Simulation summary

Calculations on V_O near the Al2O3/Ge(001) interface (within the amorphous Al2O3 layer, 3.5 Å from its boundary with the upper (001) face of Ge (interface 1), bonded neighbors of the site: 3 Al) with HSE (remark: one site in one model; one charge is only metastable; includes a wider rearrangement of the stack; not converged with the cell's size; a lower structure may be missing; this method missed its lab check; includes rebonding) yield a mass-weighted displacement ΔQ between charge states +2 and 0 of 22.5 amu^½ Å.
With ωB97M-V/SMD//B3LYP-D4, we obtain for aqueous Ge–Ge bond scission in the Ge model cluster Ge(GeH3)F2–GeH3 by HF (adduct-free direct pathway, 1 M etchant, 3 added explicit waters) (remark: this method missed its lab check; the vibrations don't confirm a saddle) an electronic energy of the first transition state relative to the separated reactants (Ge-F forms, Ge-Ge breaks and 2 H transfers) of 100.3 kJ/mol.